Computed values

At the r2SCAN with HSE06 band edges level, interstitial nitrogen in scandium aluminum nitride ScAl₃N₄ (space group Cm, no. 8) shows a (3+/2+) CTL above the VBM of 0.41 eV. At the r2SCAN+rVV10 with HSE06 band edges level, Fm-3m PbS(100) on P4/nmm BaHfN2(001) (remark: this method missed its lab check) shows a conduction-band edge of PbS above that of BaHfN₂ of -0.99 eV.